Calculated properties

hydroxylated monoclinic HfO2(-111) surface (2.3 terminal OH/nm², 2.3 bridging OH/nm²), C atom (in C4H12HfN2; bonded to 3 H and N; one of 4 alike) of the adsorbed product of the step O-H* + O-Hf(NMe2)3* → (O)2Hf(NMe2)2* + HNMe2 (earlier: Hf(NMe2)4 binds at O-H and loses NMe2 as HNMe2), at a coverage of 0.76/nm² by HSE06 ΔSCF on r2SCAN+rVV10 geometries (remark: its lab check passed, but had no case like this; the product may have lower forms) → C 1s XPS binding energy referred to the vacuum level of the surface before adsorption and calibrated to a single measured peak 290.48 eV